## cubic PtIn in #198
DFT-r2SCAN results
compression modulus: 157 GPa